Computed values

[WO2(C2HO4)(C2H2O4)(OH)(H2O)](aq), octahedral, singlet, ligand bound by 2 carboxyl O, protonated at carboxyl O ×3; ligand, in any protonation state: oxalate
functional: ωB97M-V/SMD//B3LYP-D4 with 12 explicit outer waters
remark: a species may have a lower form
total intrinsic atomic orbital (IAO) charge on the outer waters: 0.29 e

[ZnF(OH)(H2O)3](aq), singlet trigonal-bipyramidal complex
functional: ωB97M-V/SMD//B3LYP-D4 with 12 explicit outer waters
total intrinsic atomic orbital (IAO) charge on the outer waters: -0.10 e

[MoOCl2(OH)(H2O)2](aq), octahedral, S = 1/2
functional: ωB97M-V/SMD//B3LYP-D4 with 12 explicit outer waters
total intrinsic atomic orbital (IAO) charge on the outer waters: 0.24 e

[Cu(H2PO4)(H2O)4]+ in aqueous media, square pyramidal, doublet, ligand bound by 1 phosphoryl O, protonated at phosphoryl O ×2; ligand, in any protonation state: phosphate
functional: ωB97M-V/SMD//B3LYP-D4 with 12 explicit outer waters
total intrinsic atomic orbital (IAO) charge on the outer waters: 0.47 e

[Cd(C3H4N2)(OH)(H2O)4]+ in aqueous media, octahedral, singlet, ligand bound by 1 ring N, protonated at ring N; ligand, in any protonation state: imidazole
functional: ωB97M-V/SMD//B3LYP-D4 with 12 explicit outer waters
total intrinsic atomic orbital (IAO) charge on the outer waters: 0.08 e

[Co(HO2)(O2)(H2O)4](aq), octahedral, quintet, ligand bound by 2 O, protonated at O; ligand, in any protonation state: peroxide
functional: ωB97M-V/SMD//B3LYP-D4 with 12 explicit outer waters
remark: a ligand is largely a radical, so the oxidation state is only formal
total intrinsic atomic orbital (IAO) charge on the outer waters: 0.06 e

[Co(HO2)(H2O2)(O2)(H2O)3](aq), octahedral, quintet, ligand bound by 2 O and 1 OH, protonated at O ×2 and coordinated O; ligand, in any protonation state: peroxide
functional: ωB97M-V/SMD//B3LYP-D4 with 12 explicit outer waters
remark: a ligand is largely a radical, so the oxidation state is only formal
total intrinsic atomic orbital (IAO) charge on the outer waters: 0.12 e

[Cd(C4H4O6)(H2O)5](aq), capped trigonal prismatic, singlet, ligand bound by 1 alcohol OH and 1 carboxyl O, protonated at alcohol O and coordinated alcohol O; ligand, in any protonation state: L-tartrate
functional: ωB97M-V/SMD//B3LYP-D4 with 12 explicit outer waters
total intrinsic atomic orbital (IAO) charge on the outer waters: 0.11 e

[Ga(CHO2)(H2O)5]²⁺ complex in water, octahedral, singlet, ligand bound by 1 carboxyl O; ligand, in any protonation state: formate
functional: ωB97M-V/SMD//B3LYP-D4 with 12 explicit outer waters
total intrinsic atomic orbital (IAO) charge on the outer waters: 0.75 e

[In(C10H12N2O8)(OH)]²⁻ dianion in the aqueous phase, capped trigonal prismatic, singlet, ligand bound by 2 amine N and 4 carboxyl O; ligand, in any protonation state: ethylenediaminetetraacetate
functional: ωB97M-V/SMD//B3LYP-D4 with 12 explicit outer waters
total intrinsic atomic orbital (IAO) charge on the outer waters: -0.67 e

[Cu(C2H3O2)(H2O)](aq), linear, singlet, ligand bound by 1 carboxyl O; ligand, in any protonation state: acetate
functional: ωB97M-V/SMD//B3LYP-D4 with 12 explicit outer waters
total intrinsic atomic orbital (IAO) charge on the outer waters: -0.03 e

[MoO3(C2H4NO2)2]²⁻ dianion in the aqueous phase, octahedral, singlet, ligand bound by 2 amine N and 1 carboxyl O; ligand, in any protonation state: glycinate
functional: ωB97M-V/SMD//B3LYP-D4 with 12 explicit outer waters
total intrinsic atomic orbital (IAO) charge on the outer waters: -0.63 e

[Cu(CN)4]³⁻ in aqueous solution, tetrahedral, singlet, ligand bound by 4 C; ligand, in any protonation state: cyanide
functional: ωB97M-V/SMD//B3LYP-D4 with 12 explicit outer waters
total intrinsic atomic orbital (IAO) charge on the outer waters: -0.51 e

[Ti(C5H7O2)(OH)(H2O)3]²⁺ complex in water, octahedral, singlet, ligand bound by 2 carbonyl O; ligand, in any protonation state: acetylacetonate
functional: ωB97M-V/SMD//B3LYP-D4 with 12 explicit outer waters
total intrinsic atomic orbital (IAO) charge on the outer waters: 0.64 e

[Ti(C6H6NO6)(OH)(H2O)](aq), octahedral, singlet, ligand bound by 1 amine N and 3 carboxyl O; ligand, in any protonation state: nitrilotriacetate
functional: ωB97M-V/SMD//B3LYP-D4 with 12 explicit outer waters
total intrinsic atomic orbital (IAO) charge on the outer waters: 0.10 e

aqueous [SbF2(OH)3]²⁻, roughly square pyramidal, singlet
functional: ωB97M-V/SMD//B3LYP-D4 with 12 explicit outer waters
remark: a species often fell apart among outer waters
total intrinsic atomic orbital (IAO) charge on the outer waters: -0.69 e